First-principles data

crystal & space group & system & functional & remark & result \\
\hline
amorphous Ga-Zn mixed oxide with a molar Ga-to-Zn ratio of 1:2 & - & O atom (bonded to 4 Zn; 2.62 Å from the defect) at an O vacancy (charge +2; the missing O was bonded to 1 Ga and 3 Zn; nearest metals Ga at 2.1 Å, Zn at 2.3 Å, Zn at 2.4 Å, Zn at 2.5 Å and Zn at 3.2 Å) & LAK on r2SCAN geometries & such values missed their lab check; a learned potential made the glass & ¹⁷O quadrupole coupling C_Q (eQV_zz/h) -1.55 MHz \\
fluorinated m-HfO$_2$(001) with 7.6 bridging F/nm² & - & F atom (bonded to Mo; F-Mo 1.80 Å; one of 2 alike) of intact adsorbed MoF6, at a coverage of 0.95/nm² & r2SCAN on r2SCAN+rVV10 geometries & one of several forms of this termination; the surface is metastable, as it has a lower form; partly dissociated, with a bond stretched by over 18%; at best metastable, as a reacted form is lower; less sure, as electrons probably drifted into a level that the hole pulls down & final-state Bader charge of F, including the core-hole charge 0.07 e; Bader electrons gained by the adsorbate upon core-hole creation (overestimates the charge transfer) 0.34 \\
the reaction AlH(CH3)2* → Al(CH3)2* + H* on Al-terminated Al3Ta(110) precovered with 17.9 Ta per nm² & - & 1.4 nm² cell & harmonic transition-state theory on rev-vdW-DF2 & this method missed its lab check on clean surfaces' barriers & log10 of the site-normalized backward rate constant in s⁻¹ at unit coverages, 300 °C 6.9; log10 of the reaction probability per incident gas molecule at 300 °C 0.0 \\
crystalline InAlP$_2$ (P-4m2) with 3.4×10²⁰ cm⁻³ of Cd impurities at 3.12% In-site occupancy & - & periodically doped ordered alloy, neutral impurities, r2SCAN cell parameters from before doping, excluding SOC & TASK on r2SCAN geometries & not checked against measurements & energy of the VBM above the Fermi level for the undoped host at the same hole concentration, assuming rigid bands 0.155 eV; DOS at the Fermi level in the rigid-band approximation (undoped host, same hole density) 4.1e+21 per eV per cm³ \\
amorphous indium gallium zinc oxide with an atomic ratio of In:Ga:Zn = 2:3:1 & - & O atom (bonded to 1 In, 1 Ga and 1 Zn; 3.07 Å from the defect) at interstitial H (charge -1; as H on metal; nearest metals Zn at 1.6 Å, Zn at 1.8 Å, In at 2.6 Å, Ga at 3.1 Å and Ga at 3.4 Å) & r²SCAN & such values missed their lab check; a learned potential made the glass; usually not the lowest form at this charge; includes a lasting rearrangement of the glass & ¹⁷O quadrupole coupling C_Q (eQV_zz/h) 4.14 MHz; electric field gradient asymmetry parameter 0.26 \\
Si(100)-(2×1):H,NH$_2$ with one of each on every dimer and all NH$_2$ along the same edge of the row & - & F atom (in CHF2; bonded to C; accepting an H bond from N; one of 2 alike) of reacted CF2 (turned into CHF2 (with H from the slab, on N)), at a coverage of 0.85/nm² & r2SCAN ΔSCF on r2SCAN+rVV10 geometries & other products may be lower & E$_B$(F 1s) (adsorbate-free surface E$_{vac}$ = 0, calibrated to one experimental line) 691.04 eV \\
clean TiN(100) & - & Si atom (in SiH3; bonded to 3 H, and to 2 Ti of the surface) of the adsorbed product of the step SiH3(NiPr2) → SiH3* + NiPr2*, at a coverage of 0.86/nm² & r2SCAN+rVV10 & the product may have lower forms & minimum Si–H bond length 1.51 angstrom; longest Si–H bond length 1.57 angstrom; length of the shortest bond from silicon to surface titanium 2.64 angstrom; d$_{max}$(Si–Ti) to the surface 3.03 angstrom; vertical position with respect to the top non-H surface atom prior to adsorption 2.4 angstrom \\
HZO & No. 7 & $\mathrm{La_{Zr}}$-$\mathrm{Ti_{Hf}}$ associate, polar orthorhombic phase, alternating Hf/Zr (001) layers, charge state -1 & r²SCAN & such values missed their lab check, which had only other elements & initial-state Zr 3d core-level binding energy shift relative to the pristine crystal for an atom 3.4 Å from the defect center -0.27 eV \\
PFO* → PF* + O* on Rh(100) & - & - & optB88-vdW//rev-vdW-DF2 & the same calculation in rev-vdW-DF2 missed its lab check & energy barrier for the surface reaction from the adsorbed initial state 1.20 eV \\
tungsten carbide & No. 187 & $\mathrm{Zn_{i}}$ & optB86b-vdW on r2SCAN geometries & not checked against measurements & solution energy of Zn relative to bulk Zn 7.40 eV \\
one additional B atom incorporated in an amorphous WN matrix & - & in one cell, at the most stable site, with nearby atoms N 1.45, N 1.47, W 2.34, W 2.35, W 2.35, W 2.68, W 2.71 Å away, without zero-point energy & r²SCAN & not checked against measurements; a most stable site has a host atom moved to another place, and a lower one may have been missed; a learned potential made the glass & per-atom solution energy at the ground-state site, relative to α-rhombohedral boron -1.61 eV \\
Si0.5Ge0.5(100)-(2×1), with one Cl on each dimer atom & - & etch step (*Si)GeCl3 → *SiCl + GeCl2(g) (GeCl2 leaving; once the site has reacted with 2 HCl), at the Ge that starts bonded to Cl at 2.15, Cl at 2.15, Cl at 2.15 and Si at 2.43 Å, whose 2.15 Å bond breaks, whose 2.43 Å bond breaks, 1.22 nm² cell & transition-state theory on RPBE//r2SCAN+rVV10 & r2SCAN+rVV10 missed its lab check on barriers; includes the strain of a crowded layer; one random arrangement of the alloy & base-10 logarithm of the rate constant k (s⁻¹) for crossing the activation barrier at 25 °C 2.4; base-10 logarithm of the rate constant k (s⁻¹) for crossing the activation barrier at 250 °C 6.9; base-10 logarithm of the rate constant k (s⁻¹) for crossing the activation barrier at 600 °C 9.3 \\
interstitial Cl near the Si(001)/Si$_4$O$_5$N$_2$ interface & - & 0.1 Å into Si from interface 2, q=+1 bonding 1 Si, q=-1 bonding 1 Si, E$_F$ at VBM(Si), Cl$_2$ molecule reservoir & HISS & one site in one model; includes a wider rearrangement of the stack; not checked against measurements & formation energy for a defect charge of +1 -0.73 eV \\
amorphous In-Zn mixed oxide with a molar In-to-Zn ratio of 5:1 & - & In atom (neighbours O at 2.08, 2.13, 2.17 and 2.20 Å; H at 1.86 Å; nearest metal In at 3.15 Å; 1.86 Å from the defect) at an O vacancy holding one H (charge +1; as H on metal; the missing O was bonded to 3 In; nearest metals In at 2.0 Å, In at 2.0 Å, In at 2.2 Å, Zn at 3.3 Å and In at 3.6 Å) & HSE06 on r2SCAN geometries & such values missed their lab check, which had only other elements; a learned potential made the glass & C_Q (e²qQ/h) of ¹¹⁵In 160 MHz; electric field gradient asymmetry parameter 0.60 \\
gaseous RhMe(CO)2 & - & name: dicarbonyl(methyl)rhodium & binary-encounter-Bethe (BEB) theory on G0W0 levels//ωB97X-D3(BJ) & not checked against measurements & Maxwell-averaged electron ionisation rate coefficient ⟨σv⟩ at T$_e$ = 2 eV 6.5e-16 m³/s; Maxwell-averaged electron ionisation rate coefficient ⟨σv⟩ at T$_e$ = 3 eV 4.3e-15 m³/s; Maxwell-averaged electron ionisation rate coefficient ⟨σv⟩ at T$_e$ = 5 eV 2.4e-14 m³/s; Maxwell-averaged electron ionisation rate coefficient ⟨σv⟩ at T$_e$ = 10 eV 1.1e-13 m³/s \\
amorphous In-Ga mixed oxide with a molar In-to-Ga ratio of 1:5 & - & O atom (bonded to 3 Ga; 2.90 Å from the defect) at an O vacancy (charge +2; the missing O was bonded to 1 In and 2 Ga; nearest metals Ga at 2.5 Å, In at 2.7 Å, In at 3.4 Å, Ga at 3.6 Å and Ga at 3.7 Å) & r²SCAN & such values missed their lab check; a learned potential made the glass; includes a lasting rearrangement of the glass & ¹⁷O quadrupole coupling C_Q (eQV_zz/h) 4.45 MHz; electric field gradient asymmetry parameter 0.40 \\